Simulation summary

HSE06 ΔSCF on r²SCAN geometries predicts that an O atom (neighbours Ga at 1.84 Å (which has 3 O), Ga at 1.89 Å (4 O), Zn at 2.01 Å (4 O); 1.87 Å from the defect) at an O vacancy holding one H (charge -1; as H on metal; the missing O was bonded to 3 Ga; nearest metals Ga at 1.4 Å, In at 2.1 Å, Zn at 2.4 Å, Ga at 3.3 Å and Ga at 3.4 Å) in amorphous multicomponent oxide with In, Ga and Zn cations in a mole ratio of 1:3:2 (remark: not checked against measurements; a learned potential made the glass; metals trap two of the electrons, and in HSE06 such forms are almost never as stable as charge +1; without the cell's charged background, about 0.2 eV higher per unit of positive charge) has a core-level O 1s binding-energy shift (relative to its element's mean in the defect-free film) of -0.51 eV. CCSD(T)//ωB97X-D3(BJ) predicts that the gas-phase dissociative ionization e⁻ + SeOF3 → SeOF2⁺ + F + 2 e⁻ (remark: not checked against measurements) has a thermochemical threshold energy at 0 K of 12.71 eV. r²SCAN + Boltzmann transport predicts that CrB-type HfAl (remark: this method missed its lab check) has a phonon-limited resistivity at 373 K (along a) of 18.8 μΩ cm, a phonon-limited resistivity at 373 K (along b) of 52.2 μΩ cm, a phonon-limited resistivity at 373 K (along c) of 44.7 μΩ cm and a phonon-limited resistivity at 373 K (averaged over directions) of 31.6 μΩ cm. scalar-relativistic r²SCAN predicts that a single gas-phase pair of neutral Fe and Cd atoms (lowest state identified, atoms colliding head-on, vs. initial relative kinetic energy) (remark: not checked against measurements) has a distance of closest approach (at 1 eV) of 2.059 Å, a distance of closest approach (at 3 eV) of 1.884 Å, a distance of closest approach (at 10 eV) of 1.636 Å, a distance of closest approach (at 30 eV) of 1.377 Å, a distance of closest approach (at 100 eV) of 1.083 Å and a distance of closest approach (at 300 eV) of 0.832 Å. ωB97X-D3(BJ) predicts that gaseous HfCl(OH) (name: chloro(hydroxo)hafnium) has a harmonic wavenumber (mode 1 of 6 in ascending order) of 50 cm-1, a harmonic wavenumber (mode 2 of 6 in ascending order) of 371 cm-1, a harmonic wavenumber (mode 3 of 6 in ascending order) of 462 cm-1, a harmonic wavenumber (mode 4 of 6 in ascending order) of 471 cm-1, a harmonic wavenumber (mode 5 of 6 in ascending order) of 706 cm-1 and a harmonic wavenumber (mode 6 of 6 in ascending order) of 3994 cm-1. LAK on r²SCAN geometries predicts that an In atom (bonded to 6 O; 3.99 Å from the defect) at an O vacancy holding one H (charge +1; as H on metal; the missing O was bonded to 3 In and 1 Zn; nearest metals In at 2.0 Å, In at 2.2 Å, Zn at 2.3 Å, In at 2.4 Å and Zn at 3.2 Å) in amorphous multicomponent oxide with In, Ga and Zn cations in a mole ratio of 4:1:1 (remark: such values missed their lab check, which had only other elements; a learned potential made the glass) has a quadrupole coupling C_Q of ¹¹⁵In of 205 MHz. r²SCAN+rVV10 gives the reaction Si-N + NH3 → Si-NH2 + H-N of one molecule with one Si-N bond in amorphous SiOCN with 11 at.% H (Si$_{40}$O$_{40}$N$_{18}$C$_{10}$H$_{14}$ model) (single representative site, bond length 1.77 Å, nearest neighbors 1 O, 2 N and 1 C for the attacked Si and 3 Si for the leaving N, Si–N–Si angles of 107° and 122° with the breaking bond) (remark: this method missed its lab check on reaction energies; the glass is a bond-switching model; other bonds change too) a free energy of reaction (each gas at 1 bar, 25 °C) of 2.06 eV, a free energy of reaction (each gas at 1 bar, 400 °C) of 2.75 eV and a free energy of reaction (each gas at 1 bar, 900 °C) of 3.63 eV. B2GP-PLYP-D3(BJ)//ωB97X-D3(BJ) gives dissociative electron ionisation of an isolated Ga(O$_{2}$CH)$_{2}$ molecule into Ga(O$_{2}$CH)⁺, neutral O$_{2}$CH and 2 outgoing electrons (remark: not checked against measurements) a thermochemical threshold energy at 0 K of 11.81 eV. r²SCAN+rVV10 gives the reaction Si-OH + HCl → Si-Cl + H2O of one molecule with one Si-OH bond in amorphous SiO2 with one OH group to six Si (modelled as Si36O75H6) (at one 1.62 Å bond picked as typical, with the attacked Si bonded to 4 O, and the leaving O to 1 H and 1 Si at an angle of 122° to the bond) (remark: this method missed its lab check on reaction energies; the glass is a bond-switching model) a reaction energy (from the free gas and the empty glass, with the by-product removed to the gas, negative if favourable) of 0.35 eV. CCSD(T)//ωB97X-D3(BJ) gives the gas-phase dissociative ionization e⁻ + GeH3(NHMe) → GeH3 + NHMe⁺ (rearranged) + 2 e⁻ (remark: not checked against measurements) a thermochemical threshold energy at 0 K of 9.26 eV. optB88-vdW//r²SCAN+rVV10 gives the reaction PCl3 → PCl2* + Cl* on Ge(100)-(2×1):H with one H per dimer atom (in-plane cell area 1.28 nm²) (remark: r2SCAN+rVV10 missed its lab check on barriers; a lower path may exist; a structure isn't fully relaxed; other bonds change too; the saddle may be that of another motion) an activation barrier (from the adsorbed state) of 1.81 eV and a transition-state energy (relative to the separated reactants) of 1.40 eV. PBE0-D3(BJ)//ωB97X-D3(BJ) predicts that the gas-phase dissociative ionization e⁻ + SnMe2(CF3) → SnMe2⁺ + CF3 + 2 e⁻ (remark: not checked against measurements) has a thermochemical threshold energy at 0 K of 9.23 eV. transition-state theory on HSE06-D3(BJ)//r²SCAN+rVV10 predicts that the reaction F* + RuO4 → RuO4F* (bound by one of its O in the place of that F) on amorphous HfO$_{2}$ with a surface F density of 6.7 nm⁻² (in-plane cell area 1.19 nm², pressure of the gas 10 Pa) (remark: r2SCAN+rVV10 missed its lab check on sticking probabilities; one patch of a glass that a learned potential made; the product can fall back, so it assumes a further step that takes 1 s; the slab has a lower form) has a log10 of the net rate per site in s⁻¹, ignoring competing reactions (150 °C) of -19.3, a log10 of the net rate per site in s⁻¹, ignoring competing reactions (250 °C) of -18.1, a log10 of the net rate per site in s⁻¹, ignoring competing reactions (350 °C) of -17.2 and a log10 of the net rate per site in s⁻¹, ignoring competing reactions (450 °C) of -16.5. ωB97M-V//PBE0-D3(BJ) gives the gas-phase reaction Zr(OH)(OMe)3 → Zr(OMe)3 + OH (remark: not checked against measurements) a bond dissociation enthalpy at 298 K of 519.5 kJ/mol, a Gibbs energy of reaction at 298 K and 1 bar of 477 kJ/mol, a Gibbs energy of reaction at 500 K and 1 bar of 446 kJ/mol and a Gibbs energy of reaction at 700 K and 1 bar of 414 kJ/mol. r2SCAN gives silicon on the nitrogen site (Si$_{\mathrm{N}}$) in beta-Si$_{3}$N$_{4}$ (charge state -1, at the N site coordinated by 3 Si at 1.73–1.74 Å) a Bader charge of Si (one atom 0.5 Å from the defect's centre) of 0.96 e, a Bader charge of Si (mean over 2 atoms 1.9 Å from the defect's centre) of 1.77 e, a Bader charge of Si (one atom 2.0 Å from the defect's centre) of 1.76 e, a Bader charge of N (mean over 4 atoms 2.9 Å from the defect's centre) of -2.30 e, a Bader charge of Si (one atom 3.0 Å from the defect's centre) of 3.06 e and a Bader charge of N (mean over 2 atoms 3.0 Å from the defect's centre) of -2.32 e. scalar-relativistic CCSD(T) gives a single gas-phase pair of neutral Y and Tc atoms (lowest electronic state found, relative to the separated-atom limit) (remark: not checked against measurements) an interaction energy (1 Å apart) of 186.0 eV, an interaction energy (1.1 Å apart) of 112.9 eV, an interaction energy (1.2 Å apart) of 68.36 eV, an interaction energy (1.3 Å apart) of 40.76 eV, an interaction energy (1.4 Å apart) of 23.41 eV and an interaction energy (1.5 Å apart) of 12.57 eV. ωB97M-V//ωB97X-D3(BJ) predicts that the gas-phase dissociation Si2Cl6⁺ → SiCl3⁺ + SiCl3 (remark: not checked against measurements) has a dissociation energy at 0 K of 1.29 eV. RPBE on r²SCAN+rVV10 geometries predicts that Cu adatom on free-standing 1H-phase MoS$_{2}$ monolayer under 6% biaxial tension with a top-face and a bottom-face S vacancy placed as close as possible (remark: not checked against measurements; leaving the opening costs more) has a barrier to pass through the sheet from where it lands of 0.42 eV. a collision-limit estimate on r²SCAN-D4//PBE0-D3(BJ) predicts that the gas-phase reaction [YH3]2 → 2 YH3 (remark: not checked against measurements) has a log10 of an upper bound on the high-pressure rate constant in s⁻¹ (200 °C) of -13.5, a log10 of an upper bound on the high-pressure rate constant in s⁻¹ (300 °C) of -7.8 and a log10 of an upper bound on the high-pressure rate constant in s⁻¹ (400 °C) of -3.8. r²SCAN ΔSCF predicts that a substitutional copper dopant (Cu$_{\mathrm{Si}}$) in diamond cubic Si (charge -1, atom: Si with 1 Cu at 2.27 Å and 3 Si at 2.32 to 2.37 Å, 2.3 Å from the defect) (remark: such values missed their lab check; the ground state's spin is unsure; one k-point can split like atoms by about 0.3 eV; the frozen core may make Si's shifts 10 to 20% too large) has a core-level Si 2p binding-energy shift (relative to the perfect crystal) of -0.99 eV, an initial-state part of the Si 2p shift (relative to the perfect crystal) of -0.85 eV and a final-state (screening) part of the Si 2p shift (relative to the perfect crystal) of -0.14 eV. r²SCAN+rVV10 gives Ti(OiPr)4 adsorbed on bare Mo(110) (coverage 0.65 per nm², intact) (remark: this method missed its lab check) an adsorption energy (negative if bound) of -3.67 eV. HSE06 on r²SCAN+rVV10 geometries predicts that vacancy-compensated Sr-doped Pca2₁ ZrO$_{2}$, Sr on 6.25% of cation sites and vacancies on 3.12% of O sites ((111)-oriented film at 0% biaxial strain, single Zr$_{30}$Sr$_{2}$O$_{62}$ special quasirandom structure) (remark: not checked against measurements) has a calculated band gap (counting any defect levels) of 5.04 eV. r2SCAN gives wurtzite Al0.67Sc0.33N with Ga on 8.33% of the cation sites ((0001) film at +3% biaxial strain, one quasi-random Al28Sc16Ga4N48 cell, uniform polarization reversal through the layered hexagonal structure) (remark: the same calculation in r2SCAN+rVV10 missed its lab check; real films switch at far lower fields) an intrinsic coercive field from the path's steepest slope (forward) of 11.8 MV/cm and an intrinsic coercive field from the path's steepest slope (backward) of 11.7 MV/cm. harmonic transition-state theory on optB88-vdW//rev-vdW-DF2 predicts that the bond scission of adsorbed SiCl$_{2}$CH$_{2}$CHCH$_{2}$ that gives CH$_{2}$CHCH$_{2}$* and SiCl$_{2}$* on the Si-terminated (111) surface of NiSi$_{2}$ (remark: the same calculation in rev-vdW-DF2 missed its lab check on barriers) has a log10 of the forward rate constant in s⁻¹ (200 °C) of 0.7, a log10 of the forward rate constant in s⁻¹ (300 °C) of 3.1, a log10 of the forward rate constant in s⁻¹ (400 °C) of 4.7 and a log10 of the backward rate constant in s⁻¹ (300 °C, per site at unit coverages) of 7.3.